With PBEsol, we obtain for the (11-20) surface of In2PSb [P3m1] (8.7 Å film) a surface energy of 0.4 J/m².
Calculations on an YInN₂(100) slab [#129] (5.2 Å film) with SevenNet-0 (machine-learned potential) yield a surface energy of 1.8 J/m².